isolated W atom on substrate-free 1H-MoS2 single layer with two side-by-side through-thickness S divacancies, at the first-order saddle point of the penetration path / r²SCAN+rVV10 / deformation energy of the sheet: 2.95 eV
one Cr atom on free-standing monolayer 1H-MoS2 with one S vacancy in the upper face, at the transition state for passing through / r²SCAN+rVV10 / deformation energy of the sheet: 4.50 eV
one K adatom on free-standing monolayer h-BN with a Stone-Wales defect, at the first-order saddle point of the penetration path / r²SCAN+rVV10 (remark: the atom heals the defect) / deformation energy of the sheet: 5.75 eV
single Mn adatom on a free-standing pristine 1H-TaS2 monolayer, at the first-order saddle point of the penetration path / rev-vdW-DF2 / deformation energy of the sheet: 3.26 eV
isolated Rh adatom on free-standing 1H-phase monolayer MoS2 with one S vacancy in the top surface, strained biaxially by +2% (tensile), at the first-order saddle point of the penetration path / r²SCAN+rVV10 / deformation energy of the sheet: 4.51 eV
individual Co atom on free-standing graphene with a pore-6 defect (six atoms of one ring removed) and 6 O substitutionals on the rim sites, at the first-order saddle point of the penetration path / r²SCAN+rVV10 / deformation energy of the sheet: 4.72 eV
one Pd atom on free-standing monolayer 1H-MoSe2 with O in place of one Se of the upper face, at the transition state for passing through / r²SCAN+rVV10 / deformation energy of the sheet: 5.42 eV
single Y atom on free-standing ML 1T-SnS2 with a top-bottom S vacancy pair at the shortest possible separation, at the first-order saddle point of the penetration path / r²SCAN+rVV10 / deformation energy of the sheet: 4.50 eV
one Pb atom on defect-free freestanding single-layer InSe, at the first-order saddle point of the penetration path / r²SCAN+rVV10 / deformation energy of the sheet: 2.91 eV
one Li atom on free-standing monolayer 1T-PtS2 with two S vacancies, one in each face and as close as they can be, at the transition state for passing through / r²SCAN+rVV10 / deformation energy of the sheet: 2.01 eV
single Cu adatom on a free-standing pristine 1H-WSe2 monolayer, at the first-order saddle point of the penetration path / r²SCAN+rVV10 / deformation energy of the sheet: 2.97 eV
Na single atom + V_S(top) in free-standing GaS monolayer, at the first-order saddle point of the penetration path / r²SCAN+rVV10 / deformation energy of the sheet: 3.57 eV
one Cr atom on suspended single-layer 1H-WS2 with one O substituting for S on the upper side, at the first-order saddle point of the penetration path / r²SCAN+rVV10 (remark: the path crosses beside the opening) / deformation energy of the sheet: 5.09 eV
one Ti atom on free-standing monolayer 1H-MoS2 with one S vacancy in the upper face, at 6% biaxial tension, at the transition state for passing through / r²SCAN+rVV10 / deformation energy of the sheet: 1.55 eV
one Ga atom on free-standing monolayer h-BN with a single N vacancy, at the transition state for passing through / r²SCAN+rVV10 / deformation energy of the sheet: 6.79 eV
lone strontium atom on a free-standing one-layer 1H-TaS2 membrane with one missing S atom in the top face, at the first-order saddle point of the penetration path / rev-vdW-DF2 / deformation energy of the sheet: 5.67 eV